At the HSE06 on r2SCAN geometries level, a Ga atom (bonded to 6 O at 1.89 to 2.16 Å) in amorphous InGaZnO4 (cooled at 270 K/ps) (defect-free, quenched sample 8) (remark: such values missed their lab check; a learned potential made the glass) shows a quadrupole coupling C_Q of ⁷¹Ga of -7.4 MHz. At the DFT (r2SCAN) level, H at an interstitial site (H_i) in anatase TiO2 (charge +1, Cs symmetry, atom: the defect's H, with 1 O as neighbours) shows an on-site force constant (stiffest axis, with all other atoms held) of 44.7 eV/Å², an on-site force constant (middle axis, with all other atoms held) of 2.97 eV/Å², an on-site force constant (softest axis, with all other atoms held) of 2.01 eV/Å² and a harmonic zero-point energy with H less that with D of 90 meV. According to rev-vdW-DF2, the reaction Ti(CH3)(NH2)Cl3* + H* → Ti(NH2)Cl3* + CH4* on N/Ti-terminated TiN(100) (remark: this method missed its lab check) has an activation barrier from the separately adsorbed reactants of 1.14 eV. According to rev-vdW-DF2, gaseous Al(C11H24N3)3 (C11H24N3 has SMILES CCN(CC)C(=NC(C)C)[N-]C(C)C) (from the crystal with space group C2/c, 2 formula units per primitive cell, hypothetical packing copied from the In analogue) has a dipole moment of 0.03 D and a mean Al-N bond length of 2.040 Å. At the ωB97X-D3(BJ) level, gaseous P(OH)2⁻ (triplet, in loosely held pieces, anion of: dihydroxophosphorus) (remark: a ground state's spin is unsure) shows a Hirshfeld charge on the P atom of -0.41 e and a Hirshfeld spin population on the P atom of 1.57. According to transition-state theory on RPBE with PBEsol's prefactor, a single Ir adatom on Ru(10-10) (remark: the same calculation in r2SCAN+rVV10 missed its lab check on barriers; the slab's magnetism may be an artefact) has a rate per path of hopping in the easiest direction (25 °C) of 4300 s⁻¹, a rate per path of hopping in the easiest direction (100 °C) of 320000 s⁻¹, a rate per path of hopping in the easiest direction (250 °C) of 4.3e+07 s⁻¹ and a rate per path of hopping in the easiest direction (400 °C) of 6.5e+08 s⁻¹. According to LAK on r2SCAN geometries, an O atom (bonded to 3 Ga and 1 Zn at 1.91 to 2.15 Å) in amorphous multicomponent oxide with In, Ga and Zn cations in a mole ratio of 1:2:1 (defect-free, quenched sample 4) (remark: such values missed their lab check; a learned potential made the glass) has a quadrupole coupling C_Q of ¹⁷O of -3.01 MHz. At the scalar-relativistic r2SCAN level, the Cr + Lu system (two neutral atoms in free space) (lowest electronic state found, the interaction energy over the bare nuclei's repulsion) (remark: not checked against measurements) shows a screening function (0.3 Å apart) of 0.116, a screening function (0.35 Å apart) of 0.0896, a screening function (0.4 Å apart) of 0.0694, a screening function (0.45 Å apart) of 0.0541, a screening function (0.5 Å apart) of 0.0427 and a screening function (0.6 Å apart) of 0.0275.